Calculated properties

1. 8-formula-unit anatase TiO<sub>2</sub> cell containing 1 substitutional Sr_Ti and 2 interstitial H_i, minimum-energy configuration among those examined, symmetry P2, at zero applied stress, ideal anatase axes ordered a ≤ b: DFT (PBEsol) (remark: the same calculation in PBEsol on the r2SCAN+rVV10 structure missed its lab check) high-frequency dielectric constant along a 5.83, b-axis optical permittivity 5.83, high-frequency relative permittivity parallel to the c axis 5.35
2. H at an interstitial site in amorphous In-Ga-Zn oxide (In:Ga:Zn = 5:1:6 at. ratio), N = 162 atoms, sample 2: HISS (remark: a learned potential made the glass; the activation energy is too high, to judge by measurements) long-range diffusion barrier relative to the most stable site, q = +1 1.25 eV
3. NH2NH adsorbed on Ru(0001) precovered with 0.6 cymene per nm², 1.59 nm² cell, cymene: p-cymene: RPBE//rev-vdW-DF2 (remark: the same calculation in rev-vdW-DF2 missed its lab check on clean surfaces; the clean surface's cell may differ in width) adsorption energy relative to that on the clean surface (positive = destabilized) 0.17 eV
4. the reaction CHNH* → HCN* + H* on Al-terminated Al3Ta(110): r2SCAN+rVV10//rev-vdW-DF2 (remark: the same calculation in rev-vdW-DF2 missed its lab check) forward activation barrier from the adsorbed reactant 1.56 eV
5. Mo (space group Im-3m, No. 229), Ge substituting for Mo at the (112) coherent twin boundary: PBEsol on r2SCAN geometries (remark: not checked against measurements) segregation energy at the site closest to the fault plane (negative = bound) -0.059 eV, minimum segregation energy among sites near the fault, negative if attractive -0.212 eV
6. pair of neutral La and Lu atoms in vacuum, unrestricted formalism, lowest electronic state obtained: scalar-relativistic r2SCAN net number of unpaired electrons at 0.4 Å 0.00, net number of unpaired electrons at 0.45 Å 0.00, net number of unpaired electrons at 0.5 Å 2, net number of unpaired electrons at 0.8 Å 2, net number of unpaired electrons at 0.9 Å 2, net number of unpaired electrons at 1 Å 2
7. Al at the Mo(110)/TaN(0001) coincidence interface with Ta-terminated WC-type TaN, 1.05 nm² of interface per solute atom, surface cell ratio 15:14, relative rotation 0.4°, residual TaN strain 1.4% / -0.7%: DFT (PBEsol) (remark: the same calculation in r2SCAN missed its lab check; an idealized interface, with no sites tried inside the TaN) free-surface minus interface segregation energy per solute atom (Rice-Wang, negative = embrittling), with the solute on the Mo fracture surface -0.67 eV
8. Ta<sub>2</sub>C (space group P-3m1, No. 164), interstitial W (W<sub>i</sub>) diffusion: RPBE on r2SCAN geometries (remark: not checked against measurements) migration energy in the (001) plane 2.72 eV, upper-bound activation energy for migration in three dimensions 3.27 eV, dissolution energy of W at the rate-limiting saddle point (reference: bulk tungsten) 10.58 eV
9. monoclinic HfO<sub>2</sub> (space group P2<sub>1</sub>/c, No. 14), point defect Mg<sub>Hf</sub>, spin state with total moment 1 μB for defect charge -1 and 0 μB for defect charge -2: HISS (remark: one charge is never the lowest (negative U); the carrier changes its orbital on the way; such barriers missed their lab check, and real ones can be far lower) ΔE<sub>b</sub> for electron capture, q = -1 (classical, from potential energy curves along the configuration coordinate) 2.18 eV, Marcus electron-capture barrier, q = -1 1.95 eV
10. reaction B2* → 2 B* on Si-terminated MnP-type RhSi(011) (axes b < a < c): rev-vdW-DF2 (remark: not checked against measurements) reaction energy E<sub>rxn</sub>, non-interacting separate adsorbates 0.86 eV
11. SiO<sub>2</sub>(101) (α-cristobalite, single SiOH: 4.9 nm⁻²), F atom (in a molecule with no bond to the surface; bonded to C; one of 3 alike) of intact adsorbed CF3COOH, areal coverage of 0.61 per square nanometer: r2SCAN on r2SCAN+rVV10 geometries ground-state QTAIM charge of F -0.65 e, Q<sub>Bader</sub> of F (final state, incl. core-hole charge) 0.08 e, core-hole-induced increase in the adsorbate's Bader electron count (overestimates CT) 0.05
12. gas-phase ion-pair formation e⁻ + Mn(MeCp) → Mn⁺ + MeCp⁻ + e⁻: B2GP-PLYP-D3(BJ)//ωB97X-D3(BJ) (remark: not checked against measurements) 0 K thermochemical threshold energy 7.96 eV